Simulation summary

Calculations on the half-reaction [Sn(OH)3(H2O)3]⁺(aq) + 2 e⁻ → [Sn(OH)3]⁻(aq) + 3 H2O with PBE0-D3(BJ)/SMD//B3LYP-D4 with 12 explicit outer waters (remark: the method's mean absolute error on like measurements is 0.19 V; a structure keeps a stray imaginary mode) yield a standard reduction potential on the SHE scale of -0.09 V. Calculations on polar o-HfO2 with 6.25% of the cations replaced by Al and 1.56% of the O sites left vacant as compensation ((001) film at +2% biaxial strain, one quasi-random Hf30Al2O63 cell, single domain, axis 1 the long one and 3 along the polarization as counted from fluorite) with DFT-PBEsol (remark: not checked against measurements) yield a stiffness tensor element c11 of 224 GPa, a stiffness tensor element c22 of 347 GPa, a stiffness tensor element c33 of 354 GPa, a stiffness tensor element c23 of 114 GPa, a stiffness tensor element c13 of 72 GPa and a stiffness tensor element c12 of 66 GPa. Calculations on polar o-Hf0.5Zr0.5O2 with 12.5% of the cations replaced by Lu and 3.12% of the O sites left vacant as compensation (stress-free, one quasi-random Hf14Zr14Lu4O62 cell) with hybrid DFT (HSE06) (remark: not checked against measurements) yield a computed E_gap (counting any defect levels) of 5.38 eV. Calculations on an O atom (bonded to 2 Ga and 1 Zn; 3.36 Å from the defect) at an O vacancy holding two H (charge +2; as one H on metal and a hydroxyl; the missing O was bonded to 3 Zn; nearest metals Zn at 1.8 Å, Zn at 2.2 Å, Zn at 2.5 Å, Zn at 3.2 Å and In at 3.7 Å) in amorphous InGaZnO4 (cooled at 270 K/ps) with DFT (r2SCAN) (remark: not checked against measurements; a learned potential made the glass; without the cell's charged background, about 0.2 eV higher per unit of positive charge; with the core hole its sign may differ) yield an initial-state chemical shift of the O 1s binding energy from its mean in the defect-free film of -0.19 eV and a defect-induced initial-state shift in the O 1s binding energy of the same atom of -0.07 eV. Calculations on a Si dangling bond (backed by three Si) near the interface of HfO2/SiO2 on Si(001) (model 2) (0.6 Å into the Si from interface 4, the lower (001) face of Si against SiO2) with hybrid DFT (HSE06) (remark: one site in one model; this method missed its lab check) yield an isotropic HFCC (29Si) of the atom with the largest spin population, charge state 0 of -281.6 MHz. With r2SCAN+rVV10//rev-vdW-DF2, we obtain for the elementary step HCl* + O* → OH* + Cl* on IrAl(110) with mixed Al/Ir termination (remark: not checked against measurements) a reaction energy with each species adsorbed separately of -1.14 eV. Calculations on polar o-HfO2 with 18.8% of the cations replaced by Ga and 4.69% of the O sites left vacant as compensation (stress-free, one quasi-random Hf26Ga6O61 cell, lowest unconstrained path found for polarization reversal in 32 formula units) with HSE06 on r2SCAN+rVV10 geometries (remark: not checked against measurements) yield a polarisation switching barrier of 87.1 meV per formula unit. With rev-vdW-DF2, we obtain for F transfer from adsorbed SiH2F2 to the Mo/Si-terminated tetragonal MoSi2(110) surface to give SiH2F* and F* (remark: this method missed its lab check; it probably has a faster way to split) a transition-state energy relative to the adsorbed reactant of 0.78 eV and an energy of the activated complex relative to the reactant in the gas phase of -0.47 eV. Calculations on the loss of one F atom from adsorbed MoOF2 to the Mo(321) surface, leaving MoOF* and F* with r2SCAN+rVV10//rev-vdW-DF2 (remark: this method puts whole depositions too far uphill) yield a reaction energy with each species adsorbed separately of -0.82 eV. Calculations on the gas-phase reaction LiF → Li + F with a collision-limit estimate on PBE0-D3(BJ) (remark: not checked against measurements) yield a common logarithm of an upper bound on the high-pressure-limit rate constant in s⁻¹ at 200 °C of -44.8, a common logarithm of an upper bound on the high-pressure-limit rate constant in s⁻¹ at 300 °C of -34.3 and a common logarithm of an upper bound on the high-pressure-limit rate constant in s⁻¹ at 400 °C of -26.9. Calculations on the ionization equilibrium WO2(H3SiO4)(OH)(H2O)2 ⇄ H⁺ + WO3(H3SiO4)⁻ + 2 H2O in aqueous medium (ligand, in any protonation state: silicate) with ωB97M-V/SMD//B3LYP-D4 with 12 explicit outer waters (remark: this method missed its lab check; the method's mean absolute error on like measurements is 1.6 log units) yield a negative base-10 logarithm of the acid dissociation constant at 25 °C of 3.4 and a standard Gibbs free energy of reaction at 25 °C of 19.2 kJ mol⁻¹. Calculations on a molecule of H2 occupying an interstice in an amorphous oxide of In and Zn in the atomic ratio 5:1 (mean over sites beside voids, Fermi level at the conduction band minimum, against H2 gas) with hybrid DFT (HSE06) (remark: a learned potential made the glass; not checked against measurements) yield a formation energy of molecular H2 (q = 0) of 0.23 eV. Calculations on an ordered monolayer of the amine C18H39N (R-NH2 → RNH2*, R = octadecyl) on adsorbate-free α-Al2O3(0001) with r2SCAN+rVV10 on rev-vdW-DF2 geometries (remark: not checked against measurements; a small difference, which magnifies errors) yield a reaction energy per additional molecule as coverage goes from 2.56 to 3.41 nm⁻² (negative if favourable) of -3.1 eV and a reaction energy per additional molecule as coverage goes from 3.41 to 5.11 nm⁻² (negative if favourable) of -2.1 eV. Calculations on a Ga atom (bonded to 4 O; 2.98 Å from the defect) at interstitial H (charge -1; as H on metal; nearest metals Ga at 1.5 Å, Ga at 1.8 Å, Ga at 3.0 Å, Ga at 3.1 Å and Ga at 3.2 Å) in a-GaZnO (Ga:Zn = 5:1) with DFT (r2SCAN) (remark: such values missed their lab check; a learned potential made the glass; usually not the lowest form at this charge) yield a ⁷¹Ga C_Q of 15.4 MHz and an asymmetry parameter η of the electric field gradient tensor of 0.76. With ωB97M-V//ωB97X-D3(BJ), we obtain for the gas-phase dissociation BH(NEtMe) → B(NEtMe) + H (remark: not checked against measurements) a bond strength (BDE, 0 K) of 2.86 eV. Calculations on the reaction Si-F + HF → Si-F + HF of one molecule with one Si-F bond in F-doped silicon oxide (SiOF) with 7 at.% F (amorphous Si36F8O68 model) (at one 1.58 Å bond picked as typical, with the attacked Si bonded to F at 1.58, O at 1.60, O at 1.61 and O at 1.61 Å, and the leaving F to 1 Si, in the product) with r2SCAN+rVV10 (remark: the glass is a bond-switching model) yield a Bader atomic charge Q of the attacked silicon centre of 3.28 e and a QTAIM charge of the molecule's F atom of -0.85 e. Calculations on the Cu(111)/Pt2Si(112) heterointerface (fcc Cu, I4/mmm Pt2Si) (listed from the bottom up, matched at 16:4 surface cells, strained by up to 2.4%, each crystal's close-packed rows turned from the last one's by 10°) with PBEsol + Landauer transport (remark: the same calculation in r2SCAN missed its lab check on sharp joins of pure metals; an idealized interface) yield an areal resistance of 1.04 fΩ m², an average probability that an electron coming from the lower Cu is reflected of 57.7 %, a mean R for electrons entering the interface from the upper Pt2Si of 39.7 % and an area-normalized Landauer conductance of 0.4706 ×10¹⁵ S/m². Calculations on the reaction O-[C3H9Si]* + Ru(dmpd)2 → O-Ru(dmpd)* + [C3H9Si]dmpd (Ru(dmpd)2 = bis(2,4-dimethylpentadienyl)ruthenium) at a full inhibitor layer of (dimethylamino)trimethylsilane (bound by SiMe3(NMe2) + H* → SiC3H9* + C2H7N; 2.8 per nm²) on amorphous SiO2 with 4.1 OH per nm² (1.45 nm² cell, gas at 10 Pa) with transition-state theory on ωB97M-V//r2SCAN+rVV10 (remark: not checked against measurements; from a constrained structure, not a true saddle; one patch of a glass that a learned potential made; the final products' energy is unknown; the slab has a lower form; with estimated vibrations) yield a log10 of the net turnover frequency in s⁻¹ at 150 °C, neglecting competing reactions of -48.6, a log10 of the net turnover frequency in s⁻¹ at 250 °C, neglecting competing reactions of -39.6 and a log10 of the net turnover frequency in s⁻¹ at 350 °C, neglecting competing reactions of -33.5. With DFT (r2SCAN), we obtain for N_O in amorphous In-Ga-Zn-O (In:Ga:Zn = 4:2:3) (at an O site originally bonded to Ga at 1.89 Å, Ga at 1.92 Å, In at 2.29 Å, In at 2.30 Å) (remark: a learned potential made the glass; not checked against measurements, and a related check on crystals missed; a single hole may be bound too weakly; one site in one model) a (+/0) charge transition level below the CBM of 0.48 eV, a (0/-) charge transition level below the CBM of 0.60 eV, a (+/0) charge transition level above the VBM of 0.69 eV and a (0/-) charge transition level above the VBM of 0.57 eV. Calculations on the gas-phase dissociative electron attachment e⁻ + HfCp2(OH)2 → HfCp(OH)2⁻ + Cp with ωB97M-V//ωB97X-D3(BJ) (remark: not checked against measurements) yield a 0 K thermochemical limit for the reaction of 3.68 eV. Calculations on the reaction in water in which H2O2, acting with the H3O⁺ cation, oxidizes the In–P bond of In(OH)2(H2O)-PH2 (a molecular model of InP) (3 further explicit waters, etchant at 1 mol/L, its parts already together, multistep oxidation) with PBE0-D3(BJ)/SMD//B3LYP-D4 (remark: this method missed its lab check; includes the metal's uptake of water; the metal may hold too few waters) yield a Gibbs free energy of association of the separated reactants into the reactant complex at 25 °C of -60.9 kJ mol⁻¹, a Gibbs energy of the first transition state relative to the separated reactants (P-O forms, O-O breaks and 2 H transfers, 25 °C) of 34.0 kJ/mol, a Gibbs energy of the first intermediate relative to the separated reactants (with the bond whole and no new group other than water on the metal after the oxidant has split, 25 °C) of -356.1 kJ/mol, a Gibbs energy of the second intermediate relative to the separated reactants (with the bond whole and a new group other than water on the metal after the oxidant has split, 25 °C) of -358.1 kJ/mol, a Gibbs free energy of TS3 (In-O bond formation) relative to the separated reactants at 25 °C of -336.9 kJ mol⁻¹ and a Gibbs energy of the third intermediate relative to the separated reactants (with the bond whole and a new group other than water on the metal after the oxidant has split, 25 °C) of -352.3 kJ/mol. Calculations on an O atom (bonded to 4 In; 2.72 Å from the defect) at an O vacancy holding one H (charge +1; as H on metal; the missing O was bonded to 2 In, 1 Ga and 1 Zn; nearest metals Ga at 1.9 Å, In at 2.4 Å, In at 2.5 Å, Zn at 2.6 Å and In at 3.4 Å) in amorphous InGaZnO_x (In/Ga/Zn molar ratio 3/1/1) with HSE06 on r2SCAN geometries (remark: such values missed their lab check; a learned potential made the glass) yield a ¹⁷O quadrupole coupling constant (C_Q) of 6.14 MHz. Calculations on an Al atom (bonded to 3 C) of gaseous triethylaluminium (AlEt3) (isolated molecule) with RPBE ΔSCF on r2SCAN+rVV10 geometries (remark: its lab check passed, but lacked some of these elements) yield an Al 2p3/2 CLS relative to Al coordinated to 3 Cl in an isolated AlCl3 molecule of -3.54 eV. Calculations on an N atom (bonded to 2 C and Si, and to Ru of the surface) of intact adsorbed trimethyl(pyrrolidino)silane on uncovered (0001) face of ruthenium (coverage 0.99 per nm²) with PBEsol ΔSCF on r2SCAN+rVV10 geometries (remark: not checked against measurements) yield a core-level N 1s binding-energy shift (relative to N bonded to 2 C and Si in gaseous SiMe3(NC4H8), after adding the adsorbate-free surface's work function) of 0.81 eV.